First-principles data

Task: estimate the r2SCAN-D4//ωB97X-D3(BJ) result for the gas-phase dissociative electron attachment e⁻ + Al(EtCp)Me2 → Al(EtCp)Me + CH3⁻ (remark: not checked against measurements).
Answer: thermodynamic threshold (T = 0 K) 3.15 eV

Q: What does r2SCAN-D4//ωB97X-D3(BJ) give for the gas-phase dissociative electron attachment e⁻ + Si(OH)(OtBu) → Si(OH) + OtBu⁻ (remark: not checked against measurements)?
A: The thermodynamic threshold (T = 0 K) is 2.91 eV.

Q: What does PBE0-D3(BJ)//ωB97X-D3(BJ) give for the gas-phase dissociative electron attachment e⁻ + RuF5 → RuF4 + F⁻ (remark: not checked against measurements)?
A: The thermodynamic threshold (T = 0 K) is -0.67 eV.

Task: estimate the CCSD(T)//ωB97X-D3(BJ) result for the dissociative attachment process e + SiFCl$_2$I → F + SiCl$_2$I⁻ in the gas phase (remark: not checked against measurements).
Answer: thermodynamic threshold (T = 0 K) 3.44 eV

Q: What does PBE0-D3(BJ)//ωB97X-D3(BJ) give for the gas-phase dissociative ionization e⁻ + Mo(EtCp)(CO)2(NO) → Mo(EtCp)(CO)(NO)⁺ + CO + 2 e⁻ (remark: not checked against measurements; the double hybrid and the other functionals disagree)?
A: The thermodynamic threshold (T = 0 K) is 9.05 eV.

Q: What does PBE0-D3(BJ)//ωB97X-D3(BJ) give for the gas-phase ion-pair dissociation e⁻ + TeI$_2$ → TeI⁺ + I⁻ + e⁻ (remark: not checked against measurements)?
A: The thermodynamic threshold (T = 0 K) is 6.98 eV.

Task: estimate the B2GP-PLYP-D3(BJ)//ωB97X-D3(BJ) result for the gas-phase dissociative ionization e⁻ + MoO2(Me-amd) → MoO2⁺ + Me-amd + 2 e⁻ (Me-amd: N,N'-dimethylacetamidinato) (remark: not checked against measurements; spin-contaminated).
Answer: thermodynamic threshold (T = 0 K) 13.89 eV

Task: estimate the CCSD(T)//ωB97X-D3(BJ) result for the gas-phase dissociative electron attachment e⁻ + Te(NH2)(NEtMe) → Te(NH2) + NEtMe⁻ (remark: not checked against measurements).
Answer: thermodynamic threshold (T = 0 K) 1.29 eV

Q: What does B2GP-PLYP-D3(BJ)//ωB97X-D3(BJ) give for the gas-phase dissociative electron attachment e⁻ + GaH2Ph → GaHPh + H⁻ (remark: not checked against measurements)?
A: The thermodynamic threshold (T = 0 K) is 2.88 eV.

Q: What does PBE0-D3(BJ)//ωB97X-D3(BJ) give for the gas-phase dissociative ionization e⁻ + SnF2I → SnFI⁺ + F + 2 e⁻ (remark: not checked against measurements)?
A: The thermodynamic threshold (T = 0 K) is 12.11 eV.

Q: What does PBE0-D3(BJ)//ωB97X-D3(BJ) give for the gas-phase dissociative electron attachment e⁻ + BBr3(OMe2) → BBr2(OMe2) + Br⁻ (remark: not checked against measurements)?
A: The thermodynamic threshold (T = 0 K) is 0.73 eV.

Q: What does B2GP-PLYP-D3(BJ)//ωB97X-D3(BJ) give for the gas-phase dissociative ionization e⁻ + Si(OMe)3(StBu) → Si(OMe)2(StBu)⁺ + OCH3 + 2 e⁻ (remark: not checked against measurements)?
A: The thermodynamic threshold (T = 0 K) is 10.83 eV.